With r²SCAN, we obtain for chalcopyrite LiInTe2 in I-42d a modulus of rigidity (G) of 12 GPa and a modulus of elasticity in tension of 31 GPa.
Calculations on CHfNb in #31 with r²SCAN yield a modulus of rigidity (G) of 109 GPa and a modulus of elasticity in tension of 278 GPa.
Calculations on C3N5Ti8 in #166 with r²SCAN yield a modulus of rigidity (G) of 207 GPa and a modulus of elasticity in tension of 499 GPa.
Calculations on Au3Bi4La3 in #220 with r2SCAN+rVV10 yield a modulus of rigidity (G) of 39 GPa and a modulus of elasticity in tension of 99 GPa.
With r2SCAN+rVV10, we obtain for HgMo3S6 in #182 a modulus of rigidity (G) of 20 GPa and a modulus of elasticity in tension of 49 GPa.
With r²SCAN, we obtain for CuMg4Pt in #97 a modulus of rigidity (G) of 31 GPa and a modulus of elasticity in tension of 81 GPa.
Calculations on CuNiSi4 in #123 with r²SCAN yield a modulus of rigidity (G) of 21 GPa and a modulus of elasticity in tension of 61 GPa.
With r2SCAN+rVV10, we obtain for In3LiO6Ta2 in #193 a modulus of rigidity (G) of 28 GPa and a modulus of elasticity in tension of 75 GPa.
Calculations on CoGeTe in P21/c with r2SCAN+rVV10 yield a modulus of rigidity (G) of 85 GPa and a modulus of elasticity in tension of 205 GPa.
Calculations on ordered Ta0.5Nb2.5Sn in #115 with r²SCAN yield a modulus of rigidity (G) of 44 GPa and a modulus of elasticity in tension of 122 GPa.
Calculations on AgAs2S2Se4TlZn2 in #23 with r²SCAN yield a modulus of rigidity (G) of 15 GPa and a modulus of elasticity in tension of 39 GPa.
With r²SCAN, we obtain for B4O8Si in #5 a modulus of rigidity (G) of 120 GPa and a modulus of elasticity in tension of 286 GPa.
Calculations on AuHfIr2Mg2 in #123 with PBEsol yield a modulus of rigidity (G) of 56 GPa and a modulus of elasticity in tension of 148 GPa.
Calculations on CaIr2Si2 in I4/mmm with r²SCAN yield a modulus of rigidity (G) of 101 GPa and a modulus of elasticity in tension of 247 GPa.
Calculations on LiSe2Zr in #164 with r²SCAN yield a modulus of rigidity (G) of 38 GPa and a modulus of elasticity in tension of 94 GPa.
With r2SCAN+rVV10, we obtain for ClInO3Se in #62 a modulus of rigidity (G) of 28 GPa and a modulus of elasticity in tension of 69 GPa.
With r2SCAN+rVV10, we obtain for KIn5Te6 in P-3m1 a modulus of rigidity (G) of 18 GPa and a modulus of elasticity in tension of 48 GPa.
Calculations on GeSe4Zn2 in #121 with r2SCAN+rVV10 yield a modulus of rigidity (G) of 24 GPa and a modulus of elasticity in tension of 62 GPa.
With r2SCAN+rVV10, we obtain for As3In5Se3 in #25 a modulus of rigidity (G) of 17 GPa and a modulus of elasticity in tension of 45 GPa.
With r²SCAN, we obtain for LiLaMg2 in P42/mmc a modulus of rigidity (G) of 21 GPa and a modulus of elasticity in tension of 53 GPa.
Calculations on Mg2Si5O12 in P2/c with r²SCAN yield a modulus of rigidity (G) of 50 GPa and a modulus of elasticity in tension of 110 GPa.
Calculations on AsBiSb in #164 with r2SCAN+rVV10 yield a modulus of rigidity (G) of 24 GPa and a modulus of elasticity in tension of 60 GPa.
With r2SCAN+U, we obtain for Ni3GeO6 in R-3 a modulus of rigidity (G) of 107 GPa and a modulus of elasticity in tension of 275 GPa.
Calculations on MnCuSi2P4 in I-4 with r²SCAN yield a modulus of rigidity (G) of 24 GPa and a modulus of elasticity in tension of 66 GPa.
With r2SCAN+U, we obtain for Ni11O18 in C2/m a modulus of rigidity (G) of 55 GPa and a modulus of elasticity in tension of 133 GPa.
With r2SCAN+rVV10, we obtain for Na2TiOS2 in P21/c a modulus of rigidity (G) of 18 GPa and a modulus of elasticity in tension of 46 GPa.
Calculations on B2CoGaO6 in #148 with r2SCAN+U yield a modulus of rigidity (G) of 136 GPa and a modulus of elasticity in tension of 339 GPa.
Calculations on BaCeAs2 in R-3m with r2SCAN+rVV10 yield a modulus of rigidity (G) of 32 GPa and a modulus of elasticity in tension of 81 GPa.
Calculations on CoGa3 in P42/mnm with r²SCAN yield a modulus of rigidity (G) of 71 GPa and a modulus of elasticity in tension of 176 GPa.
Calculations on Be2CGaTa3 in #227 with PBEsol yield a modulus of rigidity (G) of 148 GPa and a modulus of elasticity in tension of 358 GPa.
With r²SCAN, we obtain for yttrium sulfide (Y2S3) in #12 a modulus of rigidity (G) of 27 GPa and a modulus of elasticity in tension of 70 GPa.
Calculations on Ti2N2F in I4/mmm with PBEsol yield a modulus of rigidity (G) of 122 GPa and a modulus of elasticity in tension of 309 GPa.